DFT results

formula; symmetry; system; method; remark; highest-frequency Γ mode without LO–TO splitting [cm⁻¹]
Ga6Si5; #167; -; HSE06 hybrid DFT; without LO-TO splitting; 427
thallium hexafluoroantimonate; #12; biaxial ε_∥ = -1%, (001) plane; GGA-PBEsol; without LO-TO splitting; 614
AsGe2Ti3Zr3; #189; -; MACE-MPA-0 (machine-learned potential); without LO-TO splitting; 269
AgAlHg2S2Se2; #8; -; PET-MAD-S 1.6 (machine-learned potential); without LO-TO splitting; 443
OSnTi; #156; -; rVV10; without LO-TO splitting; 448
BaBi2In4; #12; -; PET-OMAD-S (machine-learned potential); "doubtful: it relaxed to a cell whose proportions differ from the given one's by over 8%; without LO-TO splitting"; 129
LaMo2Si2C; P4/mmm; +2.4% uniaxial strain along [110], other dimensions held; PET-OMAD-S (machine-learned potential); without LO-TO splitting; 543
Ca2CdO6W; #146; -; CHGNet 0.3.0+D3(BJ) (machine-learned potential); without LO-TO splitting; 769
Cl6Cu2Ge; #148; -; DFT-LDA; without LO-TO splitting; 294
PtTaTl; #216; -; PET-OMat-S (machine-learned potential); without LO-TO splitting; 164
LaNiIn2Si; Imm2; on the lattice of LaPdIn2Si; MACE-MPA-0 (machine-learned potential); without LO-TO splitting; 279
SrCa2SnO; P4/mmm; -; HSE06 hybrid DFT; without LO-TO splitting; 314